Simulation summary

DFT-r2SCAN predicts that Si: silicon with 2 O and 1 S added, and 1 Si removed, in charge state +2, structure bd18d5 has an energy change from the start of -0.74 eV.
PBEsol gives MoS2: monolayer MoS2 with 2 O and 1 H added, and 1 Mo removed, structure e1eba8 an energy change from the start of -3.94 eV.
PBEsol predicts that HfO2: monoclinic HfO2 with 1 F, 3 O and 1 Si added, and 1 Hf removed, in charge state −1, structure 44ef56 has an energy change from the start of -2.07 eV.
PBEsol predicts that SiO2: α-quartz with 2 B and 3 O added, in charge state −2, structure 564f77 has an energy change from the start of -1.22 eV.
DFT-r2SCAN gives GaN: GaN with 1 C, 1 Mg and 1 H added, and 1 Ga and 1 N removed, in charge state −1, structure 73acf5 an energy change from the start of -1.77 eV.
PBEsol gives TiN: the TiN(001) surface with 1 Hf, 1 N and 2 H added, structure a74be2 an energy change from the start of -0.37 eV.
PBEsol gives Ge: germanium with 2 C and 1 P added, and 4 Ge removed, in charge state +1, structure 159cc1 an energy change from the start of 0.02 eV.
DFT-r2SCAN predicts that Cu: the Cu(111) surface with 2 Si and 2 H added, structure 59b7ce has an energy change from the start of -1.41 eV.
PBEsol gives AlN: AlN with 3 N, 1 Sc and 1 Si added, and 2 Al removed, in charge state +1, structure 2be4e2 an energy change from the start of 0.14 eV.
DFT-r2SCAN predicts that Al2O3: the α-Al2O3(0001) surface with 1 Cl, 1 F and 2 H added, and 1 O removed, structure b498be has an energy change from the start of -0.21 eV.